{"formula": "TiNi3Si4", "sg": "Pmc21", "xc": "PET-OMat-S (machine-learned potential)", "arithmetic mean of the Voigt and Reuss shear moduli [GPa]": 62.08, "Young's modulus E in the Hill approximation [GPa]": 163.7, "Poisson's ratio (Hill)": 0.319}
{"formula": "ScBi2S4Cl", "sg": "C2/m", "xc": "PBEsol", "remark": "doubtful: it relaxed to a cell whose proportions differ from the given one's by over 8%", "frequency of the lowest Γ-point optical mode (negative values denote imaginary frequencies) [cm-1]": 41.70}
{"formula": "FeIrCo4 (110)", "sg": "Pmmm", "case": "d_slab = 4.1 Å", "xc": "PBEsol", "remark": "not the ground state", "E_surf [J m⁻²]": 2.4}
{"formula": "CoNi2Cu2", "sg": "I4mm", "xc": "PBEsol", "DOS within ~0.4 eV of EF [states/eV per atom]": 1.064, "spin polarization near the Fermi level [%]": -48.16, "maximum site-projected spin moment [μB]": 1.649}
{"formula": "Hf2WIrO8", "sg": "Cmm2", "case": "(100) surface, 10.2 Å film", "xc": "HISS", "remark": "doubtful: it includes the strain energy of another functional's geometry", "E_surf [J m⁻²]": 2.1}
{"formula": "MgAu8Al2", "sg": "P-1", "case": "point defect Mg_{i} (q = 0), 33-atom supercell", "xc": "r2SCAN-L", "DOS within ~0.4 eV of EF [states/eV per atom]": 0.234}
{"formula": "TaNi5 (100)", "sg": "Cmmm", "case": "d_slab = 7.2 Å", "xc": "HSE06", "calculated E_gap [eV]": 0.0}
{"formula": "scheelite strontium tungstate (101)", "case": "d_slab = 4.9 Å", "xc": "HSE06", "conduction band minimum below the vacuum level [eV]": 1.6}
{"formula": "PbC4O4", "sg": "I41/amd", "case": "neutral C vacancy (3-fold site), 36-atom cell", "xc": "HSE06", "calculated widest band gap in the vicinity of the Fermi level [eV]": 2.982, "calculated gap between the highest occupied and lowest unoccupied levels [eV]": 2.982, "total magnetic moment per cell [μB]": 2, "maximum site-projected spin moment [μB]": 0.695}
{"formula": "HfPdSi (10-10)", "sg": "P-62m", "case": "d_slab = 7.6 Å", "xc": "r2SCAN", "E_surf [J m⁻²]": 2.1}
{"formula": "Mg2Cd3HgS6", "sg": "Cm", "case": "point defect Sb_{S} (next to 3 Cd and 1 Mg), site fraction 1/18", "xc": "DSH", "total magnetic moment per cell [μB]": 1, "maximum site-projected spin moment [μB]": 0.331}
{"formula": "BaMgAg", "sg": "I4/mmm", "case": "neutral Ag vacancy, 30-atom cell", "xc": "PBEsol", "DOS within ~0.4 eV of EF [states/eV per atom]": 0.812}
{"formula": "FeAs2O", "sg": "Pmc21", "case": "neutral O vacancy, 32-atom cell, from the pure elements", "xc": "HSE06", "remark": "doubtful: it includes the strain energy of another functional's geometry", "energy of formation [eV]": 5.0}
{"formula": "RbScIn2Cl6", "sg": "R3", "case": "point defect V_{In} (q = 0) (site 1 of 2), 30-atom supercell, elemental reference states", "xc": "HSE06", "remark": "doubtful: it includes the strain energy of another functional's geometry", "energy of formation [eV]": 0.6}
{"formula": "TaMo3 (100)", "sg": "P4/nmm", "case": "d_slab = 9.5 Å", "xc": "r2SCAN", "E_surf [J m⁻²]": 3.7}
{"formula": "Fe2Co (11-20)", "sg": "P-6m2", "case": "d_slab = 7.3 Å", "xc": "PBEsol", "remark": "doubtful: the cells may differ in a second way, such as a distortion that only some of them made, so their differences needn't come from the stated change", "DOS within ~0.2 eV of EF [states/eV per atom]": 1.410, "spin polarization near the Fermi level [%]": -23.35, "maximum site-projected spin moment [μB]": 2.878}